Computed values

YGaInN₃ in Cc, no. 9 by PBE => mean interatomic distance between indium and its 4 nearest neighbouring atoms 2.191 Å
ordered In₀.₂₅Ga₀.₇₅N in Cm, no. 8 by r2SCAN => mean interatomic distance between indium and its 4 nearest neighbouring atoms 2.123 Å
ordered In₀.₇₅Al₀.₂₅N in Pm, no. 6 by PBEsol => mean interatomic distance between indium and its 4 nearest neighbouring atoms 2.144 Å
In3Al4PAs6 in Cm by PBE => mean interatomic distance between indium and its 4 nearest neighbouring atoms 2.633 Å
Al3In5N8 in Cm by PBE => mean interatomic distance between indium and its 4 nearest neighbouring atoms 2.175 Å, mean interatomic distance between aluminum and its 4 nearest neighbouring atoms 1.932 Å
Al₃InGaAs₅ in Pm, no. 6 by r2SCAN => mean interatomic distance between indium and its 4 nearest neighbouring atoms 2.602 Å, mean interatomic distance between aluminum and its 4 nearest neighbouring atoms 2.464 Å
MgIn₆HfO₁₂ in C2, no. 5 by PBE => mean interatomic distance between indium and its 4 nearest neighbouring atoms 2.109 Å
GaInO3 in Cm by PBEsol => mean interatomic distance between indium and its 4 nearest neighbouring atoms 2.105 Å
InAl2N3 in Cm by PBEsol => mean interatomic distance between indium and its 4 nearest neighbouring atoms 2.133 Å
AlIn₅P₃As₃ in Cm, no. 8 by r2SCAN => mean interatomic distance between indium and its 4 nearest neighbouring atoms 2.590 Å, mean interatomic distance between aluminum and its 4 nearest neighbouring atoms 2.471 Å
Ga₆AlInO₁₂ in P1, no. 1 by PBEsol => mean interatomic distance between indium and its 4 nearest neighbouring atoms 2.019 Å
ordered In₀.₅Ga₀.₅P in Cm, no. 8 by r2SCAN => mean interatomic distance between indium and its 4 nearest neighbouring atoms 2.593 Å
InGaAl₂N₄ in P1, no. 1 by PBE => mean interatomic distance between indium and its 4 nearest neighbouring atoms 2.133 Å
ordered In₀.₇₅Ga₀.₂₅N in Pm, no. 6 by PBE => mean interatomic distance between indium and its 4 nearest neighbouring atoms 2.175 Å